DFT results

formula, space group, case, theory, remark, result
InN, "P6_3mc, No. 186", "substitutional Sb solute on the N site at the (0001) deformation fault (I2), charge state 0", r²SCAN, -, Bader charge of Sb (on the site nearest the fault plane) -0.72 e; distance from Sb to its nearest atom (on the site nearest the fault plane) 2.617 Å; Bader charge of Sb (far from the fault) -0.76 e; distance from Sb to its nearest atom (far from the fault) 2.619 Å; relaxation volume (far from the fault) 26.0 Å³
an extra Sb atom in hydrogenated amorphous silicon nitride (SiN:H) with 20% H, -, "charge 0, mean over cells' lowest sites", r²SCAN, the glass is a bond-switching model, Bader charge of Sb 0.34 e; net spin moment 1 μB
amorphous Si2N2O with one added Sb atom, -, "charge state q = 0, lowest-energy site per supercell, averaged over supercells", r²SCAN, a learned potential made the glass; the guest binds to a flaw of the glass in some cells, Bader charge of Sb 0.55 e; net spin moment 1 μB
one Sb atom on free-standing monolayer 1H-WS2 with two neighbouring empty S columns, -, where it lands, r2SCAN+rVV10, -, Bader charge of Sb 0.13 e; Hirshfeld moment of Sb 0.28 μB; net spin moment 1 μB; shortest Sb-W distance 2.72 Å
W, Im-3m, Sb on W's site at the coherent twin boundary on (112), r²SCAN, -, Bader charge of Sb (on the site nearest the fault plane) -0.35 e; distance from Sb to its nearest atom (on the site nearest the fault plane) 2.804 Å; Bader charge of Sb (far from the fault) -0.35 e; distance from Sb to its nearest atom (far from the fault) 2.805 Å; relaxation volume (far from the fault) 3.3 Å³
"single Sb atom on free-standing ML h-BN with an B-rich 5-7 tilt grain boundary (B-B bonds, misorientation 21.8°)", -, adsorbed from above, r2SCAN+rVV10, -, Bader charge of Sb 0.10 e; Hirshfeld moment of Sb 0.86 μB; net spin moment 1 μB; shortest Sb-B distance 2.27 Å
additional Sb atom in porous low-k organosilicate (SiCOH) containing two CH3 groups for every three Si, -, "charge state q = 0, lowest-energy site per supercell, averaged over supercells", r²SCAN, the glass is a bond-switching model, Bader charge of Sb 0.46 e; net spin moment 1 μB
single Sb atom on freestanding 1H-MoSe2 monolayer with an Se divacancy formed by removing the top and bottom Se atoms of one column, -, in its adsorbed configuration, r2SCAN+rVV10, -, Bader charge of Sb 0.06 e; Hirshfeld moment of Sb 0.21 μB; net spin moment 1 μB; shortest Sb-Mo distance 2.75 Å
AlN, P63mc, "Sb on N's site at the I1 stacking fault on (0001), charge 0", r²SCAN, -, Bader charge of Sb (on the site nearest the fault plane) -2.19 e; distance from Sb to its nearest atom (on the site nearest the fault plane) 2.36 Å; Bader charge of Sb (far from the fault) -2.20 e; distance from Sb to its nearest atom (far from the fault) 2.357 Å; relaxation volume (far from the fault) 24.4 Å³
excess Sb atom dissolved in fluorosilicate glass (SiOF) at 7% F, -, "charge state q = +2, lowest-energy site per supercell, averaged over supercells", r²SCAN, the glass is a bond-switching model, Bader charge of Sb 1.50 e; net spin moment 1 μB
amorphous SiO2 with one added Sb atom, -, "charge state q = -1, lowest-energy site per supercell, averaged over supercells", r²SCAN, a learned potential made the glass, Bader charge of Sb 0.20 e; net spin moment 0 μB
"Sb adatom on free-standing 1H-WSe2 monolayer with a WSe_3 vacancy cut from the upper face, one W removed with three of its Se neighbours", -, adsorbed from above, r2SCAN+rVV10, -, Bader charge of Sb 0.19 e; Hirshfeld moment of Sb 0.03 μB; net spin moment 1 μB; shortest Sb-W distance 2.73 Å
Cu, "Fm-3m, No. 225", Sb substituting for Cu at the unstable stacking fault for 1/2[1-10] slip on (110), r²SCAN, -, Bader charge of Sb (on the site nearest the fault plane) 0.13 e; distance from Sb to its nearest atom (on the site nearest the fault plane) 2.457 Å; Bader charge of Sb (far from the fault) 0.08 e; distance from Sb to its nearest atom (far from the fault) 2.612 Å; relaxation volume (far from the fault) 11.3 Å³
Rh, "Fm-3m, No. 225", "Sb solute atom at an Rh lattice site, coherent TB on (111),", r²SCAN, -, Bader charge of Sb (on the site nearest the fault plane) 0.71 e; distance from Sb to its nearest atom (on the site nearest the fault plane) 2.721 Å; Bader charge of Sb (far from the fault) 0.72 e; distance from Sb to its nearest atom (far from the fault) 2.719 Å; relaxation volume (far from the fault) 5.5 Å³
single antimony atom on free-standing monolayer 1H-MoS2 with O in place of both S atoms of one column, -, in its adsorbed configuration, r2SCAN+rVV10, -, Bader charge of Sb 0.14 e; Hirshfeld moment of Sb 2.62 μB; net spin moment 3 μB; shortest Sb-O distance 2.91 Å
Ag, Fm-3m, Sb on Ag's site at the top of the slip by 1/6[11-2] on (111), r²SCAN, -, Bader charge of Sb (on the site nearest the fault plane) 0.02 e; distance from Sb to its nearest atom (on the site nearest the fault plane) 2.892 Å; Bader charge of Sb (far from the fault) 0.03 e; distance from Sb to its nearest atom (far from the fault) 2.949 Å; relaxation volume (far from the fault) 8.1 Å³
one Sb atom on free-standing pristine monolayer InSe, -, where it lands, r2SCAN+rVV10, -, Bader charge of Sb 0.07 e; Hirshfeld moment of Sb 2.60 μB; net spin moment 3 μB; shortest Sb-Se distance 3.60 Å
SiC, "P6_3mc, No. 186", "Sb_Si at the (4,1) SF on (0001), polytype 4H, Zhdanov numbers along the outward normal of the Si face, net charge +1", r2SCAN (VASP), -, Bader charge of Sb (on the site nearest the fault plane) 1.7 e; shortest Sb-C distance (on the site nearest the fault plane) 2.060 Å; displacement of Sb off its site (on the site nearest the fault plane) 0.00 Å; Bader charge of Sb (far from the fault) 1.7 e; shortest Sb-C distance (far from the fault) 2.061 Å; displacement of Sb off its site (far from the fault) 0.00 Å
wurtzite GaN, -, "antimony-on-gallium substitution, charge 0, atom: Sb with 4 N at 2.09 to 2.67 Å, part of the defect", r²SCAN, -, Bader charge of Sb (ground state) 1.55 e
InSb, F-43m, "Sb on In's site at the intrinsic stacking fault on (111), charge 0", r2SCAN (VASP), -, Bader charge of Sb (on the site nearest the fault plane) 0.2 e; shortest Sb-Sb distance (on the site nearest the fault plane) 2.980 Å; displacement of Sb off its site (on the site nearest the fault plane) 0.02 Å; Bader charge of Sb (far from the fault) 0.2 e; shortest Sb-Sb distance (far from the fault) 2.975 Å; displacement of Sb off its site (far from the fault) 0.01 Å
AlP, "F-43m, No. 216", "substitutional Sb on the Al site at the (111) intrinsic stacking fault, charge state 0", r2SCAN (VASP), -, Bader charge of Sb (on the site nearest the fault plane) 0.8 e; shortest Sb-P distance (on the site nearest the fault plane) 2.647 Å; displacement of Sb off its site (on the site nearest the fault plane) 0.06 Å; Bader charge of Sb (far from the fault) 0.7 e; shortest Sb-P distance (far from the fault) 2.651 Å; displacement of Sb off its site (far from the fault) 0.03 Å